| Compound | Space group | System | Functional | Result |
|---|---|---|---|---|
| Ba3O12SrZr4 | #6 | - | GGA-PBE | theoretical energy band gap 3.29 eV |
| ordered ZnS0.5Se0.5 | #8 | (010)-oriented surface, film thickness 9.7 Å | Stillinger-Weber (force field) | surface energy γ 1.05 J m-2 |